First-principles data

We ran DD-PBE0 on HSE06 geometries on a lithium dopant on a gallium site adjacent to a zinc dopant on a gallium site in wurtzite GaN (P63mc) (charge -1, spin 1, about Cs symmetry, nucleus: Ga with 4 N at 1.92 to 1.96 Å, 4.78 Å from the atom with the most spin, mean of 2 alike) (remark: the isotropic part lacks core polarization) and found that its Fermi contact term for ⁶⁹Ga is -48.3 MHz and its ⁶⁹Ga anisotropic hyperfine parameter b (A∥ = a + 2b) is -0.60 MHz.